DFT results

Compound	Symmetry	Functional	Remark	Result
tetragonal Na2CaBr4	I4/mmm, tetragonal	r²SCAN+rVV10	-	incompressibility 23 GPa
orthorhombic LiAgAu2Ti2O6	Cmcm, orthorhombic	r2SCAN meta-GGA	no self-trapped carrier was found	EST (electron) 0.00 eV
tetragonal Ag3TaSe4	I-42m, tetragonal	r²SCAN+rVV10	-	calculated density 6.48 g cm⁻³; formation energy ΔEcp relative to the most competing phases 70 meV per atom; cohesion energy 3.95 eV atom⁻¹
hexagonal Mg4Se3S	P-6m2, hexagonal	r²SCAN+rVV10	-	magnetic moment 0.00 μB/atom